DFT results

## TbNaP₂S₆ in No. 2, 300 K
DFT-r2SCAN results
wavenumber below which vibrational modes carry 50% of the heat current: 33 cm-1
wavenumber below which vibrational modes carry 90% of the heat current: 129 cm-1

## In₂Ag₂SeS₃ in No. 5
r2SCAN+rVV10 and r2SCAN results
⟨ε∞⟩: 7.01

## kesterite SnBeCu₂Se₄, CB electrons
HSE06 + SOC results
thermoelectric power at 600 K and a carrier density of 1e+18 cm⁻³: -429 μV K⁻¹
thermoelectric power at 600 K and a carrier density of 1e+19 cm⁻³: -255 μV K⁻¹
thermoelectric power at 600 K and a carrier density of 1e+20 cm⁻³: -131 μV K⁻¹
thermoelectric power at 600 K and a carrier density of 1e+21 cm⁻³: -46 μV K⁻¹

## Ga₅CoU in No. 123
DFT-r2SCAN results
average phonon frequency of the U atoms: 117 cm-1
average phonon frequency of the Co atoms: 207 cm-1
average phonon frequency of the Ga atoms: 151 cm-1